Computed values

Crystal, Symmetry, System, measured, Functional, Computed smallest direct gap [eV]
MgSiO3 (magnesium metasilicate), No. 72, -, "MgSiO3 (enstatite, Pbca): band gap 8.8 eV (300 K, normal-incidence specular reflectance)", GW (G0W0@r²SCAN), 7.825
Cd2MgS2Se, No. 44, -, -, SCAN+rVV10, 2.013
ordered Hg0.8Zn0.2S, No. 119, +1% [100] uniaxial strain, -, Hartree-Fock, 6.706
CdHgZn2S4, No. 8, "under uniaxial strain of +1.5% in the [010] direction, other dimensions fixed", -, HSE06, 2.022
In5PAs3Sb, No. 160, -, -, r²SCAN0, 0.584
ordered CdS0.5Te0.5, No. 31, -, -, HSE06, 1.276
Sn4TiS4Se6, No. 156, -, -, HSE06+D3(BJ), 1.104
MgSe, P42/mnm, "+1.6% biaxial strain in the (100) plane, other dimensions held", "unstrained MgSe (zincblende, F-43m): band gap 4.0 eV", M06, 4.238
NbPtGa, F-43m, -, -, LDA, 0.455
InScMo2O8, No. 164, -, -, DSH, 4.928
Mg2ZnTe3, No. 9, -, -, r²SCAN+D3(BJ), 2.561
Cs2PbF6, No. 164, at 3 gigapascals, -, PBE0, 6.778